Calculated properties

amorphous indium gallium zinc oxide with an atomic ratio of In:Ga:Zn = 1:1:4, Ga atom (bonded to 4 O; 3.72 Å from the defect) at an O vacancy holding one H (charge -1; as H on metal; the missing O was bonded to 1 Ga and 2 Zn; nearest metals Ga at 1.6 Å, Zn at 1.7 Å, Zn at 2.3 Å, Zn at 3.1 Å and Zn at 3.2 Å)
functional: HSE06 on r2SCAN geometries
remark: such values missed their lab check; a learned potential made the glass; metals trap two of the electrons, and in HSE06 such forms are almost never as stable as charge +1
⁷¹Ga NMR quadrupolar coupling parameter C_Q: 12.2 MHz

amorphous form of Ga2O3, Ga atom (bonded to 5 O; 3.48 Å from the defect) at an O vacancy with one H 2.5 Å away (charge -1; as H on metal; the missing O was bonded to 3 Ga; the metals nearest to the vacant site are Ga at 1.1 Å, Ga at 1.6 Å, Ga at 2.5 Å, Ga at 3.1 Å and Ga at 3.4 Å)
functional: DFT-r2SCAN
remark: such values missed their lab check; a learned potential made the glass; metals trap two of the electrons
⁷¹Ga NMR quadrupolar coupling parameter C_Q: 13.8 MHz
η (EFG): 0.45

InGaZnO4 (amorphous, low density, 5.53 g/cm³), Ga atom (bonded to 4 O; 3.51 Å from the defect) at an O vacancy with one H 2.5 Å away (charge -1; as H on metal; the missing O was bonded to 4 In; the metals nearest to the vacant site are In at 1.9 Å, In at 2.0 Å, In at 2.5 Å, In at 2.7 Å and Ga at 3.6 Å)
functional: DFT-r2SCAN
remark: such values missed their lab check; a learned potential made the glass; metals trap two of the electrons, and in HSE06 such forms are almost never as stable as charge +1; includes a lasting rearrangement of the glass
⁷¹Ga NMR quadrupolar coupling parameter C_Q: -12.0 MHz
η (EFG): 0.59

amorphous gallium zinc oxide with an atomic Ga:Zn ratio of 2:1, Ga atom (bonded to 4 O; 3.82 Å from the defect) at an O vacancy (charge +2; the missing O was bonded to 3 Ga; nearest metals Ga at 1.7 Å, Ga at 1.9 Å, Ga at 2.5 Å, Ga at 3.3 Å and Zn at 3.3 Å)
functional: DFT-r2SCAN
remark: such values missed their lab check; a learned potential made the glass; includes a lasting rearrangement of the glass
⁷¹Ga NMR quadrupolar coupling parameter C_Q: 20.0 MHz
η (EFG): 0.47